First-principles data

formula  symmetry  system  theory  remark  result
CsRbC₂  Pnma  neutral vacant C site (VC), supercell of 32 atoms  DFT (r2SCAN)  -  net spin moment of the cell 2 μB
V3WMn4  Pmmm  -  DFT (r2SCAN)  -  density of states within about 0.4 eV of the Fermi level 0.582 states/eV per atom
La2Pd3AuAs4  C222  -  DFT (PBEsol)  -  density of states within about 0.4 eV of the Fermi level 0.367 states/eV per atom
CsAuCdSe₂  C2/m  neutral vacant Au site (VAu), supercell of 30 atoms  DFT (PBEsol)  -  computed widest gap near the Fermi level 1.704 eV; computed gap between filled and empty levels 0.000 eV
AgCu₆  Immm  (110) slab, 8.4 Å slab  DFT (r2SCAN)  -  surface energy 1.38 J/m²
Sc₂Ni₆Si  -  (0001) surface slab, around 11 Å in thickness, indices relative to the ordered structure's axes, outermost Ni exchanged for Fe  hybrid DFT (HSE06)  doubtful  work function 4.47 eV
K₂NaRhH₆  P-3m1  neutral vacant H site (VH), 30-atom supercell, referenced to the pure elements  MS-PBEl  doubtful: it includes the strain energy of another functional's geometry  defect formation energy 1.37 eV
Rh₃CuAl₄  Pmmm  neutral Al-on-Rh antisite (AlRh) (site 1 of 2), supercell of 32 atoms  DFT (r2SCAN)  -  density of states within about 0.4 eV of the Fermi level 0.338 states/eV per atom